Calculated properties

- orthorhombic ZrWCr intermetallic (space group #74): r²SCAN mean atoms-in-molecules (AIM) basin volume for Zr 14.6 Å^3, mean atoms-in-molecules (AIM) basin volume for W 22.1 Å^3, mean atoms-in-molecules (AIM) basin volume for Cr 14.7 Å^3
- orthorhombic CaBr₂: r²SCAN+rVV10 mean atoms-in-molecules (AIM) basin volume for Ca 13.8 Å^3, mean atoms-in-molecules (AIM) basin volume for Br 41.0 Å^3
- tetragonal hafnium zirconium nitride (HfZr₄N₅) (space group #87): r²SCAN mean atoms-in-molecules (AIM) basin volume for Hf 11.0 Å^3, mean atoms-in-molecules (AIM) basin volume for Zr 11.5 Å^3, mean atoms-in-molecules (AIM) basin volume for N 12.5 Å^3
- tetragonal titanium cobalt germanide (Ti₄CoGe) (space group #124): r²SCAN mean atoms-in-molecules (AIM) basin volume for Ti 13.3 Å^3, mean atoms-in-molecules (AIM) basin volume for Co 19.1 Å^3, mean atoms-in-molecules (AIM) basin volume for Ge 21.5 Å^3